Simulation summary

When RbAg3HgS2 [P-3m1] is calculated with DFT (r2SCAN), the formation enthalpy is -0.39 eV/atom.
When NaCl-type NaBr is calculated with DFT (r2SCAN), the formation enthalpy is -1.81 eV/atom. As measured, it has a formation enthalpy of -86 kcal/mol, or -1.86 eV/atom (298 K).
When GdFe2Ni3 [P6/mmm] is calculated with DFT (PBE), the formation enthalpy is -0.19 eV/atom.
When LaNiO2(OH) [Pmc2_1] is calculated with r2SCAN+U, the formation enthalpy is -2.20 eV/atom.
When Cs2LiScBr6 [R-3m] is calculated with DFT (r2SCAN), the formation enthalpy is -2.02 eV/atom.
When CsTl4BrF4 [Cmcm] is calculated with r2SCAN+rVV10, the formation enthalpy is -1.90 eV/atom.
When CsCoO2 [P2_1] is calculated with r2SCAN+U, the formation enthalpy is -1.38 eV/atom.
When CuZrCl6 [C2] is calculated with r2SCAN+rVV10, the formation enthalpy is -1.64 eV/atom.
When Rb2NaAu3Bi2 [C2/m] is calculated with r2SCAN+rVV10, the formation enthalpy is -0.38 eV/atom.
When EuZr4S5 [P6_3/mmc] is calculated with DFT (r2SCAN), the formation enthalpy is -1.90 eV/atom.
When Mn(HCO3)2 [P2_1/c] is calculated with r2SCAN+U+rVV10, the formation enthalpy is -1.51 eV/atom.
We ran DFT (r2SCAN) on MnCrO3 [Cc] and found that its formation enthalpy is -2.23 eV/atom.
When Li2UZrSe4 [R-3m] is calculated with DFT (r2SCAN), the formation enthalpy is -1.53 eV/atom.
We ran r2SCAN+U on MnTeO3 [R-3] and found that its formation enthalpy is -1.56 eV/atom.
When Mn4AsBr5 [P1] is calculated with r2SCAN+U, the formation enthalpy is -0.93 eV/atom.
We ran DFT (r2SCAN) on Ba2LuNbO6 [P2_1/c] and found that its formation enthalpy is -3.23 eV/atom.
When SrI2 [R-3m] is calculated with r2SCAN+rVV10, the formation enthalpy is -1.93 eV/atom. When SrI2 (orthorhombic, Pbca) is measured, the formation enthalpy is -568 kJ/mol.
We ran r2SCAN+U+rVV10 on Cu2MnBr4 [I-42m] and found that its formation enthalpy is -0.68 eV/atom.
When BaSrPI [R-3m] is calculated with DFT (r2SCAN), the formation enthalpy is -1.69 eV/atom.
We ran DFT (PBE) on Hf5B2O13 [C2] and found that its formation enthalpy is -3.10 eV/atom.
When BaLa2ZnO5 [I4/mcm] is calculated with DFT (PBE), the formation enthalpy is -2.79 eV/atom.
We ran r2SCAN+rVV10 on Ba4Ca5P6 [P31m] and found that its formation enthalpy is -1.32 eV/atom.
We ran DFT (r2SCAN) on Cs2Mn2PN [P4mm] and found that its formation enthalpy is -0.44 eV/atom.
We ran r2SCAN+U on La2CrVO6 [P2_1/c] and found that its formation enthalpy is -3.23 eV/atom.
We ran r2SCAN+rVV10 on CuInGeS4 [I-4] and found that its formation enthalpy is -0.55 eV/atom.
When YScS3 [Pnma] is calculated with HSEsol, the formation enthalpy is -2.29 eV/atom.
When D019 Ti3Sn [P63/mmc] is calculated with DFT (PBE), the formation enthalpy is -0.30 eV/atom.
We ran DFT (r2SCAN) on FeGa2Ge [P4_2/mnm] and found that its formation enthalpy is 0.04 eV/atom.
We ran r2SCAN+rVV10 on Rb2SiBrF5 [Pnma] and found that its formation enthalpy is -3.08 eV/atom.
When OsBe [Pm-3m] is calculated with DFT (r2SCAN), the formation enthalpy is -0.01 eV/atom.
When YTiB4 [Immm] is calculated with DFT (r2SCAN), the formation enthalpy is -0.73 eV/atom.
When RbTi3O5N [Immm] is calculated with r2SCAN+rVV10, the formation enthalpy is -2.92 eV/atom.